Computed values

1. Zr2Cu2As3 in R-3m: r²SCAN volumetric mass density 7.02 g/cm^3, energy above the convex hull of competing phases 26 meV atom⁻¹, cohesive energy E_c 4.74 eV/atom, electronic DOS g(E_F) 0.36 per eV per atom
2. Ta3FeCo8 in C2/m: r²SCAN bulk elastic modulus 243 GPa
3. Ag3NbS4 in P-43m, (100) surface: r²SCAN+rVV10 (remark: may be polar) surface energy per unit area 0.60 J/m^2
4. Ga12BiAs11 in P3m1: HSE calculated bandgap 0.85 eV
5. ThIrGe in P63/mmc: r²SCAN volumetric mass density 12.91 g/cm^3, energy above the convex hull of competing phases 0 meV atom⁻¹, cohesive energy E_c 6.62 eV/atom, electronic DOS g(E_F) 0.78 per eV per atom
6. BiMg3I3 in I4132: r²SCAN+rVV10 magnetic moment per atom 0.00 μB/atom
7. In2GaAlN4 in R3m: r²SCAN+rVV10 magnetic moment per atom 0.00 μB/atom
8. HfH2TeO6 in Cm: r²SCAN+D4 volumetric mass density 5.87 g/cm^3
9. Zn2Ni3O8 in R-3m: r²SCAN+U volumetric mass density 5.62 g/cm^3, energy above the convex hull of competing phases 202 meV atom⁻¹
10. GaAsO3 in Pnma: r²SCAN volume per atom 10.6 A^3/atom
11. VW in Pm-3m: GGA-PBEsol volume per atom 14.2 A^3/atom
12. CsMg2RhTa3O11(OH) in P-1: r²SCAN ΔE_f -2.60 eV/atom
13. YB3O6 in Pbcn: r²SCAN bulk elastic modulus 124 GPa
14. BN in R3m: r²SCAN+rVV10 ΔE_f -1.38 eV/atom [experimental value: BN (phase not stated): formation enthalpy -254.4 kJ/mol (298 K)]
15. AlNb3(PO4)6 in R3: r²SCAN self-trapped electron level depth 1.56 eV, self-trapping energy E_ST for electrons 0.68 eV, depth of the self-trapped electron level on Nb 1.56 eV
16. GeSiS3 in P-1, (001) surface: band alignment in G0W0 (on r²SCAN's bands) ionisation energy of the most stable surface (G₀W₀) 5.92 eV, EA (G0W0) 3.48 eV
17. NdGaO3 in Pnma: r²SCAN, of the electrons alone, at long wavelengths birefringence Δn 0.038, n 2.112
18. Na2ScRhSi4O12 in P2/c, (110) surface: r²SCAN r2SCAN E_ads(CH4, molecular) -0.41 eV
19. Fe2MnGa in P4/nmm: r²SCAN magnetic moment per atom 2.17 μB/atom
20. Pb2OIF in Cmme, (011) surface, atoms: as cut, against: water: r²SCAN+rVV10 ionization energy (IE) calculated with a semilocal XC functional 5.54 eV, electron affinity at the semilocal level 3.05 eV
21. Zn2SiS4 in I-4: r²SCAN volumetric mass density 3.40 g/cm^3, energy above the convex hull of competing phases 25 meV atom⁻¹
22. Ge4Re3Te3 in Im-3m: r²SCAN+rVV10 bulk elastic modulus 145 GPa
23. In2SeS2 in Cc: r²SCAN+rVV10 volumetric mass density 4.69 g/cm^3, cohesive energy E_c 3.54 eV/atom
24. In8W7Se14S8 in P-6: r²SCAN volume per atom 26.2 A^3/atom